DFT results

According to HSE06 ΔSCF on r²SCAN+rVV10 geometries, a surface O atom (bonded to Si, and to W of the adsorbate; 0.4 Å below the adsorbate-free surface's top heavy atom) beside the adsorbed product of the step O-H* + WCl5 → O-WCl4* + HCl on α-cristobalite SiO2(101) with 4.9 single silanols per nm² (coverage 0.61 per nm²) (remark: its lab check passed, but had no case like this; the product may have lower forms) has an O 1s core-electron binding energy (CEBE) from the adsorbate-free substrate's vacuum level on a scale anchored to one measured line of 538.73 eV and an O 1s binding energy shift relative to the substrate peak of 0.78 eV.
According to HSE06 ΔSCF on r²SCAN+rVV10 geometries, a surface O atom (bonded to Hf, and to Hf of the adsorbate; 0.1 Å above the adsorbate-free surface's top heavy atom) beside the adsorbed product of the step O-H* + O-Hf(MeCp)2(OMe)* → (O)2Hf(MeCp)2* + MeOH (earlier: Hf(MeCp)2Me(OMe) binds at O-H and loses Me as CH4) on hydroxylated monoclinic HfO2(-111) surface (2.3 terminal OH/nm², 2.3 bridging OH/nm²) (at a coverage of 0.76/nm²) (remark: its lab check passed, but had no case like this; the product may have lower forms) has an O 1s core-electron binding energy (CEBE) from the adsorbate-free substrate's vacuum level on a scale anchored to one measured line of 534.48 eV and an O 1s binding energy shift relative to the substrate peak of -0.71 eV.
According to r²SCAN ΔSCF on r²SCAN+rVV10 geometries, a surface O atom (bonded to 2 Al, and to Hf of the adsorbate; accepting an H bond from O; level with the adsorbate-free surface's top heavy atom) beside the adsorbed product of the step O-H* + Hf(NEt2)4 → O-Hf(NEt2)3* + HNEt2 on hydroxylated α-Al2O3(0001), with 15.3 bridging OH per nm² (coverage 0.73 per nm²) (remark: its lab check passed, but had no case like this; the product may have lower forms) has an O 1s core-electron binding energy (CEBE) from the adsorbate-free substrate's vacuum level on a scale anchored to one measured line of 533.50 eV, an O 1s binding energy shift relative to the substrate peak of -0.74 eV, an initial-state component of the O 1s binding energy shift with respect to the substrate line of -0.53 eV and an O 1s core-level shift from the substrate line (final-state part only) of -0.21 eV.